crystal, symmetry, system, functional, remark, result
reaction (CH3)2NNH2* → N(CH3)2* + NH2* on Ru(0001) precovered with 3.1 Me-amd per nm², -, "1.59 nm² cell, Me-amd: N,N'-dimethylacetamidinate", optB88-vdW//rev-vdW-DF2, "the same calculation in rev-vdW-DF2 missed its lab check on clean surfaces' barriers; the barrier may be too high, as the path starts above the reactants' lowest state; the clean surface's cell may differ in width", "change in transition-state energy from the clean surface, with both energies relative to the gas 2.02 eV"
"substrate-free ZrO2 film 6 cation layers thick, cut parallel to the (110) plane of the tetragonal P42/nmc crystal", -, "top and bottom surfaces each with 1 HCl added per 26 Å², Miller indices of the 3.6 × 3.6 × 5.2 Å cell", r2SCAN+rVV10, not checked against measurements; it may have no barrier to the lower form; sensitive to the arrangement of H; only metastable, ⟨d_bond⟩ in cation layer 1 from the higher-E_vac face 2.158 angstrom; ⟨d_bond⟩ in cation layer 2 from the higher-E_vac face 2.145 angstrom; ⟨d_bond⟩ in cation layer 3 from the higher-E_vac face 2.157 angstrom; ⟨d_bond⟩ in cation layer 4 from the higher-E_vac face 2.158 angstrom; ⟨d_bond⟩ in cation layer 5 from the higher-E_vac face 2.126 angstrom; ⟨d_bond⟩ in cation layer 6 from the higher-E_vac face 2.153 angstrom
ordered Mg0.125Zn0.875Se, "F-43m, No. 216", "P replacing Mg, chemically ordered alloy", HSE06 hybrid DFT, the host's gap may be too narrow, (+1/0) level relative to the valence band maximum 1.69 eV; (+1/0) level's depth below the conduction band minimum 0.80 eV; (0/−1) level relative to the valence band maximum 2.21 eV; (0/−1) level's depth below the conduction band minimum 0.29 eV
HfO2, Pca21, "Ti on Hf's site next to a vacancy of O, charge +1, spin 1/2, on the O site with 4 Hf at a mean 2.18 Å, about C1 symmetry, nucleus: O with 3 Hf at 2.03 to 2.13 Å, 2.99 Å from the atom with the most spin", PBEsol on HSE06 geometries, the electron may be partly the host's own, Fermi contact hyperfine coupling a_iso of ¹⁷O -3.27 MHz; A_dip(¹⁷O) (A∥ = A_iso + 2A_dip) -0.60 MHz; eQV_zz/h at the ¹⁷O nucleus 1.41 MHz; net unpaired spin inside the atomic Voronoi polyhedron 0.005 electrons
bare Au(111), -, "ordered monolayer of the alcohol C18H38O (R-OH → RO* + ½ H2, R = octadecyl), 4.58 molecules per nm², 1 per cell", optB88-vdW on rev-vdW-DF2 geometries, not checked against measurements; without the herringbone reconstruction, energy of reaction per attached molecule starting from the unfunctionalised substrate and the gas (negative if downhill) -1.32 eV
gas-phase dissociation Ru(CO)(tBu-dad)⁺ (rearranged) → Ru(tBu-dad) + CO⁺, -, "tBu-dad: 1,4-di-tert-butyl-1,4-diazabutadiene", ωB97M-V//ωB97X-D3(BJ), not checked against measurements; a ground state's spin is unsure, energy of dissociation at 0 K 10.55 eV
polar orthorhombic (Pca21) ZrO2 with Lu on 6.25% of the cation sites and compensating vacancies on 1.56% of the O sites, -, "+2% biaxial strain relative to the polar phase's (001) plane, lowest-energy orientation for this phase, one Zr30Lu2O63 SQS cell", HSE06 on r2SCAN+rVV10 geometries, not checked against measurements, calculated energy gap (counting any defect levels) 4.90 eV
amorphous Nb2O5 network, -, "reaction Nb-O + H2S → Nb-SH + H-O of one molecule with one Nb-O bond, attack on Nb bonded to 5 O, cleaving one 1.83 Å bond to O that bridges 2 Nb at 109°, site chosen for low product energy", transition-state theory on r2SCAN+rVV10, not checked against measurements; a learned potential made the glass; the search is unsure in glasses with a metal; the attacked bond doesn't fully break; no tunnelling or back reaction, "log10 of the rate constant in s⁻¹ from the pre-reaction complex at 400 °C 10.1; log10 per-bond rate (s⁻¹, equilibrated with 1 bar of gas, 400 °C) 2.9; log10 of the rate constant in s⁻¹ from the pre-reaction complex at 900 °C 11.4; log10 per-bond rate (s⁻¹, equilibrated with 1 bar of gas, 900 °C) 3.9"
clean alpha-Al2O3 (0001), -, "ordered monolayer of the phosphonic acid C6H2F5O3P (R-PO(OH)2 → RPO3H* + H*, R = pentafluorophenyl, H* on a surface anion), packing density 2.04 molecules/nm², 2 per supercell", rev-vdW-DF2, "this kind of calculation missed its lab check; such tilts were far too large; protons moved, so the layer isn't quite the equation's product; includes a rearrangement of the surface", mean θ_tilt (tail axis to surface normal) 7 °
bare Si(001)-2×1, -, "band of the symmetric C-H stretch of CH3 bonded to Ge (one mode per cell) at the reacting site after the step GeH3CH3(g) → GeH2CH3* + H* (at the two atoms of one dimer (bare Si and bare Si)), cell area 2.4 nm²", rev-vdW-DF2, not checked against measurements; the product may have lower forms, per-cell infrared absorption intensity for light polarized normal to the surface 0.0 km/mol
α-cristobalite SiO2(101) surface with 4.9 single silanol groups per nm², -, "band of the bend of CH bonded to two C and Ir (mixed with the rock of CH2 bonded to two C; the 8th highest in wavenumber of 8 such; one mode per cell) at the reacting site after the step O-H* + Ir(EtCp)(cod) → O-Ir(cod)* + EtCpH (cod = 1,5-cyclooctadiene), cell area 1.6 nm²", r2SCAN+rVV10, such values missed their lab check in r2SCAN+rVV10; the product may have lower forms, harm. freq. 837 cm-1
Cu replacing Ru at the coincidence interface of RuAl(110) with O-terminated α-quartz SiO2(0001), -, "solute coverage 1 atom per 1.26 nm², 10:6 coincidence cell, 0° rotation, SiO2 strained 1.1% and -1%", RPBE, "not checked against measurements; an idealized interface, with no sites tried inside the SiO2; the partner has distorted; the host has moments that may be an artifact; the interface was relaxed in a higher electronic state", "lowest segregation energy, referenced to a substitutional site in bulk RuAl (negative values favour segregation) -1.11 eV"
Sb-substituted Ge dangling-bond site (two Ge and one O back-bonds) near the HfO2/Ge(001) interface, -, "depth 0.3 Å in the Ge, lower (001) face against HfO2, interface 2", HSE06 hybrid DFT, one site in one model; this method missed its lab check, "isotropic HFCC (121Sb) of the atom with the largest spin population, charge state -1 -231.6 MHz"
clean C54-TiSi2(001), -, "surface Ti atom (bonded to 8 Si, and to O and C of the adsorbate; level with the adsorbate-free surface's top heavy atom) beside intact adsorbed Mo(CO)6, coverage 0.64 × 10¹⁴ cm⁻²", r2SCAN ΔSCF on r2SCAN+rVV10 geometries, "its lab check passed, but had no case like this; the thin slab distorts; the surface is metastable, as it has a lower form; its calibration, in a metal, may not carry over; at best metastable, as a reacted form is lower", "Ti 2p3/2 binding energy (referenced to the Fermi level, calibrated to one measured line) 453.92 eV"
complex of one oxygen vacancy and 2 hydrogen atoms near the interface of Al2O3 on the cation-terminated In0.5Ga0.5As(001) surface, -, "In0.5Ga0.5As side, 0.1 Å from interface 1, i.e. the upper (001) face of In0.5Ga0.5As with cation termination meeting Al2O3", HISS, one site in one model; one charge is only metastable; the same calculation in HSE06 missed its lab check, "E(+2/+1) − EV, with EV of In0.5Ga0.5As 1.16 eV"
In-Ga-O in the amorphous phase (In:Ga at. ratio 2:1), -, "O atom (bonded to 3 In and 1 Ga at 1.87 to 2.31 Å), quenched sample no. 3, free of defects", r2SCAN meta-GGA, "such values missed their lab check; a learned potential made the glass; the sign means little, as η is near 1", ¹⁷O quadrupole coupling constant (C_Q) 2.85 MHz; quadrupolar asymmetry 0.95
unpassivated germanium (100) in the p(2×2) tilted-dimer structure, -, "surface Ge atom (bonded to 2 Ge, and to N of the adsorbate; 0.2 Å above the adsorbate-free surface's top heavy atom) beside reacted NH (inserted into a surface Ge-Ge bond), coverage 0.78 × 10¹⁴ cm⁻²", HSE06 ΔSCF on r2SCAN+rVV10 geometries, a 3p hole stands in for the 3d one; other products may be lower, "Ge 3d5/2 binding energy (referenced to the vacuum level of the adsorbate-free surface, calibrated to one measured line) 33.70 eV; ΔBE(Ge 3d5/2) vs. the substrate peak -0.12 eV"
(11-20) face of alpha-AlF3, -, "ligand transfer F* + TiCl4 → Cl* + TiFCl3, which hands Cl to a top Al atom (originally bonded to 5 F), 1.39 nm² surface cell", rev-vdW-DF2//r2SCAN+rVV10, r2SCAN+rVV10 missed its lab check on barriers; a higher saddle may lie on the way; a lower path may exist; a more strongly bound state lies off this path, "Ea,overall (largest rise from any state to a later one, incl. desorption) 1.31 eV"
"ZrO2 with the monoclinic P21/c structure, Sr acceptors on 6.25% of the cation sublattice, O-site vacancies (3.12%) providing charge compensation", -, "+2% biaxial strain relative to the polar phase's (001) plane, lowest-energy orientation for this phase, one Zr30Sr2O62 SQS cell", HSE06 on r2SCAN+rVV10 geometries, not checked against measurements; the monoclinic phase is strongly distorted, "energy of the highest filled state with respect to the polar Pca2_1 film's, with the anions as the alignment reference 0.01 eV; conduction band minimum relative to that of the polar Pca21 film (aligned at the anions) 0.00 eV"
beta-silicon nitride, -, "complex of Hf replacing Si and a missing N atom, charge -2, spin 1/2, on the N site with 3 Si at a mean 1.74 Å, about Cs symmetry, nucleus: N with 3 Si at 1.71 to 1.82 Å, 3.84 Å from the atom with the most spin, mean of 2 alike", HSE06 hybrid DFT, -, isotropic ¹⁴N hfcc 9.71 MHz; dipolar hyperfine coupling T of ¹⁴N (A∥ = A_iso + 2T) 0.78 MHz; ¹⁴N NQCC -2.33 MHz; η_EFG 0.16; net unpaired spin inside the atomic Voronoi polyhedron 0.023 electrons; s-projected spin magnetization within the atom's PAW sphere 0.003 electrons
IrSi (iridium monosilicide), "Pnma, No. 62", "Pd replacing Si, rich limits from the elemental reference phases or the onset of spontaneous vacancy formation, neglecting secondary compound phases", r2SCAN meta-GGA, not checked against measurements, dissolution energy of Pd from bulk Pd (Ir-rich) 1.60 eV; dissolution energy of Pd from bulk Pd (Si-rich) 3.06 eV
gaseous RuI2(CO)3, -, name: tricarbonyldiiodoruthenium, binary-encounter-Bethe (BEB) theory on G0W0 levels//ωB97X-D3(BJ), not checked against measurements, maximum total electron ionization cross section σ_max 24.9 Å²; energy of the electron-impact ionisation cross-section maximum 69 eV
MoS2 (molybdenum disulfide), -, "Mo primary knock-on atom (PKA), 2H structure, 6-fold S coordination, 150 atoms per simulation cell, 0 K, r2SCAN+rVV10 lattice, initial velocity ≈3° from [0001] and 48° from one of the atom's outgoing bond vectors, along a line missing the S 4.7 Å ahead by 0.2 Å, single 15.7 eV recoil event", r2SCAN molecular dynamics, -, PKA displacement at t = 70.31 fs 2.17 angstrom; PKA displacement at t = 101.7 fs 2.73 angstrom; PKA displacement at t = 152.68 fs 2.82 angstrom; PKA displacement at t = 226.99 fs 2.27 angstrom; PKA displacement at t = 343.77 fs 2.30 angstrom
short-circuited RuO2(100)/Hf0.5Zr0.5O2(001)/RuO2(100) capacitor with O-terminated electrodes and monoclinic P21/c Hf0.5Zr0.5O2, -, "8 cation planes thick, ordered alloy, clamped to the polar phase's lattice, twofold axis a along the polar phase's long axis, rutile RuO2 strained to fit the film, abrupt single-domain model", PBEsol with a finer k-mesh on r2SCAN+rVV10 geometries, not checked against measurements; an energy is sensitive to spin; the reference film became distorted at an interface, energy difference ΔE with respect to the equivalent polar-film capacitor -2 meV per formula unit
gas-phase dissociative ionization TiCl3(hmds) + e⁻ → TiCl3 + hmds⁺ (rearranged) + 2 e⁻, -, hmds: bis(trimethylsilyl)amido, r2SCAN-D4//ωB97X-D3(BJ), not checked against measurements, 0 K thermochemical threshold energy 9.56 eV
Re (rhenium), "P6_3/mmc, No. 194", "free-standing [0001] NW (diameter 0.74 nm), temperature 300 K, axial current flow, 13 atoms in the 1D unit cell", PBEsol on rescaled r2SCAN geometries, not checked against measurements, ballistic Landauer conductance at μ − EF = -0.2 eV 2.36 G₀; ballistic Landauer conductance at μ − EF = -0.1 eV 3.58 G₀; ballistic Landauer conductance at μ − EF = +0.1 eV 5.39 G₀; ballistic Landauer conductance at μ − EF = +0.2 eV 7.23 G₀
quartz-type germanium dioxide, -, "missing Ge atom, spin state with total moment 0 μB for defect charge 0 and 1 μB for defect charge -1, metastable form of the defect at charge 0", r2SCAN meta-GGA, a lower electronic state was found; it has rearranged away from the named sites; one charge is never the lowest (negative U); one vibration describes it poorly; from an extrapolated curve; such values missed their lab check, "Huang–Rhys factor in charge state -1, starting from the geometry of charge state 0 63"
CH2 on acac-precovered Rh(111) (1.9 acac/nm²), -, "1.57 nm² cell, acac: acetylacetonate", optB88-vdW//rev-vdW-DF2, the same calculation in rev-vdW-DF2 missed its lab check on clean surfaces, ΔE_form (ref. CH4(g) and H2(g)) 0.86 eV
the aqueous cleavage of the Hf-O bond of Hf(OSiH3)2(OH)-OSiH3 (a cluster model of a silicate of Hf) by H2O2 (keeping its O-O bond), -, "3 further explicit waters, etchant at 1 mol/L, an alternative to the lowest path found, a path on which the metal first binds the new group", PBE0-D3(BJ)/SMD//B3LYP-D4, "this method missed its lab check; the metal has fewer neighbors than in many solids, so may react far more easily than its film; the metal may hold too few waters; ωB97M-V's barriers on metals are below measured ones; forms with a further bridge, which can be much lower, were left out", "free energy of activation ΔG_act (25 °C, max. rise from reactants or any prior minimum) 54.0 kJ/mol"
6-layer stack of BN in Ab Bc Ab Ca Ab Bc stacking, -, "atomic planes listed from the bottom, A/B/C for anions and a/b/c for cations", rev-vdW-DF2, not checked against measurements; this method probably binds layers somewhat too strongly, interlayer binding energy per unit area per interface 21.42 meV/Å²
In-Ga-O in the amorphous phase (In:Ga at. ratio 3:1), -, "O atom (bonded to 4 In; 2.52 Å from the defect) at an O vacancy with one H 2.3 Å away (charge -1; as H on metal; the missing O was bonded to 4 In; the metals nearest to the vacant site are Ga at 1.6 Å, In at 2.2 Å, In at 2.3 Å, In at 2.6 Å and In at 3.7 Å)", LAK on r2SCAN geometries, "such values missed their lab check; a learned potential made the glass; it may ionize in a larger cell; metals trap two of the electrons, and in HSE06 such forms are almost never as stable as charge +1", ¹⁷O quadrupole coupling constant (C_Q) 2.83 MHz
wurtzite-type AlN with strontium substituted on 4.17% and germanium on 4.17% of the cation sites, -, "no applied stress, one SQS realization with cell contents Al44Sr2Ge2N48", HSE06 on r2SCAN+rVV10 geometries, this method missed its lab check, calculated energy gap (counting any defect levels) 4.48 eV